We ran r2SCAN+rVV10 on C<sub>6</sub>H<sub>6</sub>CrN<sub>4</sub>S<sub>2</sub> (P2<sub>1</sub>2<sub>1</sub>2<sub>1</sub>) and found that its hole eff. mass (c direction) is 26 m_e.
When Sr3Pd4Zn4 (Immm) is calculated with DFT (r2SCAN), the elastic stiffness C11 is 73.9 GPa, the elastic stiffness C12 is 38.5 GPa, the elastic stiffness C13 is 53.6 GPa, the elastic stiffness C22 is 107 GPa, the elastic stiffness C23 is 64.8 GPa and the elastic stiffness C33 is 104 GPa.